Simulation summary

We ran r2SCAN+rVV10 on orthorhombic CdF2·2H2O (#20) and found that its shear modulus is 18 GPa and its Young's modulus is 49 GPa.